Computed values

| formula | case | functional | remark | Mo-O distance in the transition state (breaking bond) [Å] | magnitude of the transition state's imaginary frequency (rigid slab) [cm-1] | net Bader charge on the adsorbate in the transition state [e] | zero-point correction to the forward barrier [eV] |
|---|---|---|---|---|---|---|---|
| reaction MoCp(CO)2(NO)* → MoCp(CO)2* + NO* on Mo(110) precovered with 1.7 (Cp) per nm² | lateral cell area: 1.75 nm² | rev-vdW-DF2 | the barrier may be too high, as the path starts above the reactants' lowest state | 2.77 | 130 | -3.16 | -0.02 |